With SOGGA11, we obtain for SrInZn2Ga (space group Imm2) a density of states within about 0.2 eV of the Fermi energy of 0.367 states/eV per atom.

Calculations on PbSiGe2 (space group C2/m) with AM05 yield a density of states within about 0.2 eV of the Fermi energy of 0.082 states/eV per atom.

Calculations on YCu2Al3 (space group P6/mmm) (+1.5% shear strain between [0001] and [11-20]) with PBEsol yield a density of states within about 0.2 eV of the Fermi energy of 0.263 states/eV per atom, an E_strain of 0.951 meV per atom and a shear component of the stress tensor of 1.257 GPa.

Calculations on FePt2Hg (space group P4/mmm) with r2SCAN+rVV10 yield a density of states within about 0.2 eV of the Fermi energy of 0.458 states/eV per atom, a Fermi-surface average of vF of 5.401 10⁵ m/s, a DOS spin polarization near EF of -55.74 % and a maximum local spin moment of 3.461 μ_B.

With LDA (VWN), we obtain for Co3Si (space group Pm-3m) a density of states within about 0.2 eV of the Fermi energy of 1.583 states/eV per atom, a Fermi-surface average of vF of 1.712 10⁵ m/s, a DOS spin polarization near EF of -35.26 % and a maximum local spin moment of 0.471 μ_B.

Calculations on ZrTiZn (space group I4mm) with HSE06 yield a density of states within about 0.2 eV of the Fermi energy of 0.649 states/eV per atom and a Fermi-surface average of vF of 3.942 10⁵ m/s.

With PBEsol+SOC, we obtain for ZnPd5As (space group P4/mmm) a density of states within about 0.2 eV of the Fermi energy of 0.442 states/eV per atom.

Calculations on PdPt3Zn4 (space group P4/mmm) (on the lattice of PdAu3Zn4) with r2SCAN+D3(BJ)-ATM+SOC yield a density of states within about 0.2 eV of the Fermi energy of 0.465 states/eV per atom.